* NaMn2Cr3S8 (No. 160): r2SCAN average volume per atom 19 Å3/atom
* Ba3HfS5 (I4/mcm): r2SCAN+rVV10 electron occupation of the 5p subshell per barium atom 6.0, occupied Ba 5p band center relative to the valence band maximum -12.53 eV, electron occupation of the 5d subshell per hafnium atom 2.8, electron occupation of the 3p subshell per sulfur atom 5.1, occupied S 3p band center relative to the valence band maximum -2.15 eV